According to HSE06@PBE, MgCdZn2O4 in Pm (-1.6% biaxial strain in the (001) plane) has a computed VBM–CBM gap of 2.3 eV.

At the SevenNet-l3i5 (machine-learned potential) level, CdHgSTe in P3m1 (-1% biaxial strain in the (0001) plane) shows an average volume per atom of 31 Å^3/atom.